DFT results

PBEsol gives F randomly substituted for Ir in cubic Ir [Fm-3m, No. 225] (defect-to-lattice-site ratio 12.0:100) (remark: the lattice partly rebuilt itself on relaxing) a typical F–F NN distance of 2.29 Å, a typical nearest-neighbor distance from F to Ir of 2.10 Å and a typical Ir–Ir NN distance of 2.62 Å.